Computed values

We ran r²SCAN+rVV10 on t-ZrO2:Sc (P42/nmc) with 6.25% Sc on the cation sublattice and 1.56% charge-compensating V_O on the O sublattice (on a (111) polar-phase template at -1% epitaxial strain, in its own energetically favored orientation, one Zr30Sc2O63 quasirandom configuration) and found that its CN_eff(Sc) is 6.3, its mean bond length around Sc is 2.146 angstrom, its CN_eff(Zr) is 6.8, its mean bond length around Zr is 2.156 angstrom, its CN_eff(O) is 3.4 and its mean bond length around O is 2.155 angstrom.
We ran r²SCAN+rVV10 on polar orthorhombic (Pca21) Hf0.5Zr0.5O2 with Sc on 6.25% of the cation sites and compensating vacancies on 1.56% of the O sites ((001) film at -1% biaxial strain, one quasi-random Hf15Zr15Sc2O63 cell) and found that its CN_eff(Sc) is 6.3, its mean bond length around Sc is 2.128 angstrom, its CN_eff(Hf) is 6.7, its mean bond length around Hf is 2.121 angstrom, its CN_eff(Zr) is 6.7 and its mean bond length around Zr is 2.134 angstrom.